Computed values

Si dangling-bond defect backed by Ge, O and Si, one each, near the interface of HfO2/SiO2 on Si0.5Ge0.5(001) strained to Si, 0.4 Å into the Si0.5Ge0.5 from interface 4, the lower (001) face of Si0.5Ge0.5 against SiO2, total charge +1, reaction: Si-H + H on an anion → bare Si + H2 | HSE06 + transition-state theory with a kT/h prefactor (remark: one path at one site in one model; this method missed its lab check) | log10 of the zero-point-corrected reverse rate per second (at 125 °C): 5.0 | log10 of the zero-point-corrected reverse rate per second (at 400 °C): 8.5
a-HfO2/a-InGa3Zn2O8 interface with a nearby oxygen vacancy, 0.1 Å into the amorphous HfO2 from interface 2, total charge +2, reaction: H in the O vacancy + H on a nearby anion → the vacancy + H2 | r2SCAN + transition-state theory with a kT/h prefactor (remark: one path at one site in one model; not checked against measurements) | log10 of the zero-point-corrected reverse rate per second (at 125 °C): 10.8 | log10 of the zero-point-corrected reverse rate per second (at 400 °C): 11.9
SiO2 on (110) silicon, Si dangling bond (backed by three Si, a centre of the Pb family) near the interface, 0.7 Å into the Si from interface 2, total charge 0, reaction: Si• + H2O → Si-OH + H | r2SCAN + transition-state theory with a kT/h prefactor (remark: one path at one site in one model; the bonds that change differ from those named; the released atom ends up bonded, not free; the products have a lower arrangement; not checked against measurements) | log10 of the zero-point-corrected reverse rate per second (at 125 °C): 6.4 | log10 of the zero-point-corrected reverse rate per second (at 400 °C): 9.3
regular As-As bond near the Al2O3/As-terminated In0.5Ga0.5As(001) interface, 1.2 Å into the In0.5Ga0.5As from interface 1, the upper As-terminated (001) face of In0.5Ga0.5As against Al2O3, total charge 0, reaction: among the atoms of As-As + HF, a step that breaks As-As, Al-O and F-H and forms As-As, As-H, Al-F and Al-F | RPBE + transition-state theory with a kT/h prefactor (remark: one path at one site in one model; a more direct path may be much lower; an end point may not be fully relaxed; not checked against measurements) | log10 of the zero-point-corrected reverse rate per second (at 125 °C): -6.4 | log10 of the zero-point-corrected reverse rate per second (at 400 °C): 1.7